GaMe2(OiPr) adsorbed on bare Cu(111) (adsorbed as the whole molecule, 0.67 per square nanometre) was studied in rev-vdW-DF2, where its d_min(O_ads-Cu_surf) equals 1.98 Å.